crystal  symmetry  case  functional  remark  quadrupole coupling eQVzz/h of ¹⁷O [MHz]  net spin on the atom (in its Voronoi cell) [electrons]
α-quartz SiO2  P3221  interstitial F next to interstitial H, charge -1, spin 1/2, about C1 symmetry, nucleus: O with 2 Si at 1.57 to 1.68 Å, 2.43 Å from the atom with the most spin  r2SCAN on HSE06 geometries  this charge is never the stable one  -5.05  0.046